DFT results

Calculations on gaseous NiO⁻ (quartet, anion of: nickel monoxide) with PBE0-D3(BJ)//ωB97X-D3(BJ) (remark: the doublet is spin-contaminated, so the true gap may differ much; a ground state's spin is unsure) yield an electronic energy of the doublet relative to the quartet of 0.19 eV.

Calculations on an isolated Sb⁰–Sb⁰ atom pair (lowest electronic state found, relative to the separated-atom limit) with scalar-relativistic CCSD(T) (remark: not checked against measurements) yield an interaction energy (1.5 Å apart) of 35.75 eV, an interaction energy (1.6 Å apart) of 23.18 eV, an interaction energy (1.8 Å apart) of 8.453 eV, an interaction energy (2 Å apart) of 1.453 eV, an interaction energy (2.2 Å apart) of -1.597 eV and an interaction energy (2.4 Å apart) of -2.620 eV.

Calculations on a near-interface C dangling bond with three Si back-bonds at SiO₂/4H-SiC(11̄00) (0.2 Å into the 4H-SiC from interface 1, total charge 0, reaction: C• + H2 → C-H + H) with DFT (r2SCAN) (remark: one path at one site in one model; the same calculation in HSE06 missed its lab check) yield an energy of the initial state relative to the neutral dangling bond alone and H2 in the gas of -0.02 eV, an energy of the transition state relative to the neutral dangling bond alone and H2 in the gas of 0.49 eV, an energy of the final state relative to the neutral dangling bond alone and H2 in the gas of 0.10 eV and a reaction energy from separated reactants to separated products of 0.18 eV.

Calculations on an H atom (of a hydroxyl; nearest O at 0.972 and 1.99 Å; its O has Zn at 2.02 Å (which has 4 O), Zn at 2.27 Å (5 O), In at 2.30 Å (6 O)) at interstitial H (charge -1; as a hydroxyl; nearest metals Zn at 2.5 Å, In at 2.5 Å, Zn at 2.6 Å, Zn at 2.6 Å and In at 2.7 Å) in amorphous In-Ga-Zn oxide (In:Ga:Zn = 1:1:4) with DFT (r2SCAN) (remark: such values missed their lab check, which had only other elements; a learned potential made the glass; it may ionize in a larger cell; metals trap two of the electrons, and in HSE06 such forms are almost never as stable as charge +1; includes a lasting rearrangement of the glass) yield a quadrupole coupling C_Q of ²H of 0.273 MHz and a field-gradient asymmetry η of 0.01.